First-principles data

crystal  symmetry  theory  remark  result
C2/m Hf2Te(001) on P42/ncm AuI(001)  -  r2SCAN+rVV10  this method failed a lab check: work of separation  work of separation 0.484 J/m²
TbHg(111) (Pm-3m)/In6WO12(0001) (R-3) interface  -  r2SCAN+rVV10 with HSE06 band edges  this method failed a lab check: a barrier's change between two metals on one substrate; 4f levels left out  electron barrier -0.212 eV; hole barrier 3.93 eV
film of Ta(100) (Im-3m) on Lu2Si2O7(110) (C2/m)  -  r2SCAN+rVV10  -  shortest distance across 2.10 Å; interface dipole 1.10 eV
P63/mmc Ti2AlN(0001) on F-43m AlP(110), fit 2  -  r2SCAN+rVV10  -  shortest distance across 2.40 Å; interface dipole 0.436 eV
P6/mmm LaGa2(0001) on P-421c Pd4S(001)  -  r2SCAN+rVV10  -  work of separation 3.65 J/m²; shortest distance across 2.42 Å; contact potential -0.381 eV
orthorhombic GePdZr  Pnma, orthorhombic  r²SCAN  -  density 8.73 g/cm³; energy above competing phases -150 meV/atom; cohesive energy 5.51 eV/atom; states at Fermi level 0.06 per eV per atom
film of TaGe2(0001) (P6222) on KSnAs(10-10) (P63mc)  -  r2SCAN+rVV10  this method failed a lab check: work of separation  work of separation 1.07 J/m²
monolayer HfS2 stacked on monolayer PtSTe  -  r2SCAN+rVV10  unreliable, as it has next to no gap  binding energy 14.6 meV/Å²; spacing 3.56 Å; interface dipole 0.208 eV
Cr3Ge on top of Ge(110)  -  r²SCAN  -  interface energy 1.59 J/m²
film of Mg3P2(100) (Ia-3) on Si(100) (Fd-3m), lattice match 2  -  r2SCAN+rVV10  -  shortest distance across 2.23 Å; interface dipole -0.531 eV
Ti3O(0001) (P-31c)/BN(111)B (F-43m) interface  -  r2SCAN+rVV10 with HSE06 band edges  this method failed a lab check: a barrier's change between two metals on one substrate  electron barrier 4.62 eV; hole barrier 1.18 eV
film of Ir2P(111) (Fm-3m) on BaSe(100) (Fm-3m)  -  r2SCAN+rVV10  -  shortest distance across 2.51 Å; interface dipole 1.93 eV